r2SCAN run on Remeika phase La3Rh4Sn13 finished: La 5d PDOS per atom integrated over occupied states = 2.2, La 5d-band center vs. EF (occupied states) = -2.92 eV, La 4f PDOS per atom integrated over occupied states = 0.2, La 4f-band center vs. EF (occupied states) = -1.63 eV, Rh 4d PDOS per atom integrated over occupied states = 8.4, Rh 4d-band center vs. EF (occupied states) = -2.87 eV
r2SCAN run on Y2RhGeSi [C2/m] finished: Ge 4p PDOS per atom integrated over occupied states = 3.0, Ge 4p-band center vs. EF (occupied states) = -2.57 eV, Si 3p PDOS per atom integrated over occupied states = 2.8, Si 3p-band center vs. EF (occupied states) = -3.38 eV
r2SCAN run on tetragonal TiIr5Ga4 [P4/mmm] finished: Ti 3d PDOS per atom integrated over occupied states = 2.8, Ti 3d-band center vs. EF (occupied states) = -3.71 eV, Ir 5d PDOS per atom integrated over occupied states = 8.1, Ir 5d-band center vs. EF (occupied states) = -3.74 eV, Ga 4s PDOS per atom integrated over occupied states = 1.0, Ga 4s-band center vs. EF (occupied states) = -8.65 eV
r2SCAN run on monoclinic Ca2Co3Ga9 [C2/c] finished: Co 3d PDOS per atom integrated over occupied states = 8.0, Co 3d-band center vs. EF (occupied states) = -1.44 eV, Ga 4s PDOS per atom integrated over occupied states = 1.1, Ga 4s-band center vs. EF (occupied states) = -6.49 eV, Ga 4p PDOS per atom integrated over occupied states = 2.3, Ga 4p-band center vs. EF (occupied states) = -3.57 eV
r2SCAN run on orthorhombic BaCo2In3 [Cmcm] finished: In 5p PDOS per atom integrated over occupied states = 2.6, In 5p-band center vs. EF (occupied states) = -2.86 eV
r2SCAN+rVV10 run on Y6InTe5 [C2/m] finished: Te 5s PDOS per atom integrated over occupied states = 1.6, Te 5s-band center vs. EF (occupied states) = -12.81 eV, Te 5p PDOS per atom integrated over occupied states = 4.5, Te 5p-band center vs. EF (occupied states) = -4.47 eV
r2SCAN run on monoclinic PdAuSn6 [C2/m] finished: Sn 5p PDOS per atom integrated over occupied states = 2.5, Sn 5p-band center vs. EF (occupied states) = -2.73 eV
r2SCAN+U run on trigonal NaTlNpF6 [P-31c] finished: Tl 6s PDOS per atom integrated over occupied states = 1.9, VBM-referenced center of mass of the occupied Tl 6s partial DOS = -2.49 eV, Tl 6p PDOS per atom integrated over occupied states = 0.3, VBM-referenced center of mass of the occupied Tl 6p partial DOS = -3.97 eV, Np 6d PDOS per atom integrated over occupied states = 1.2, VBM-referenced center of mass of the occupied Np 6d partial DOS = -4.38 eV
r2SCAN+rVV10 run on rhombohedral acetamide (C2H5NO) finished: C 2p PDOS per atom integrated over occupied states = 2.5, VBM-referenced center of mass of the occupied C 2p partial DOS = -4.44 eV, H 1s PDOS per atom integrated over occupied states = 0.6, VBM-referenced center of mass of the occupied H 1s partial DOS = -5.15 eV, O 2p PDOS per atom integrated over occupied states = 4.7, VBM-referenced center of mass of the occupied O 2p partial DOS = -2.43 eV
r2SCAN+U run on monoclinic Rb2LiNpCl6 [C2/m] finished: Rb 4p PDOS per atom integrated over occupied states = 6.0, VBM-referenced center of mass of the occupied Rb 4p partial DOS = -10.74 eV, Np 6d PDOS per atom integrated over occupied states = 1.7, Np 5f PDOS per atom integrated over occupied states = 4.2, VBM-referenced center of mass of the occupied Np 5f partial DOS = -0.29 eV, Cl 3p PDOS per atom integrated over occupied states = 5.6
r2SCAN run on orthorhombic Zr5Rh2In4 [Pbam] finished: Zr 4d PDOS per atom integrated over occupied states = 3.0, Zr 4d-band center vs. EF (occupied states) = -2.21 eV, Rh 4d PDOS per atom integrated over occupied states = 8.3, Rh 4d-band center vs. EF (occupied states) = -3.24 eV, In 5s PDOS per atom integrated over occupied states = 1.1, In 5s-band center vs. EF (occupied states) = -6.33 eV
r2SCAN run on trigonal La2MgAu4Sn [P-3m1] finished: La 5d PDOS per atom integrated over occupied states = 2.3, La 5d-band center vs. EF (occupied states) = -2.63 eV, La 4f PDOS per atom integrated over occupied states = 0.2, La 4f-band center vs. EF (occupied states) = -2.38 eV, Au 5d PDOS per atom integrated over occupied states = 9.6, Au 5d-band center vs. EF (occupied states) = -4.74 eV